InGaZnO4 with an amorphous structure, Zn atom (bonded to 4 O; 3.33 Å from the defect) at interstitial H (charge -1; as H on metal; nearest metals Zn at 1.7 Å, Zn at 1.7 Å, In at 2.6 Å, Ga at 3.3 Å and Zn at 3.3 Å) / HSE06 on r²SCAN geometries (remark: such values missed their lab check; a learned potential made the glass; usually not the lowest form at this charge) / zinc-67 quadrupolar coupling C_Q 17.8 MHz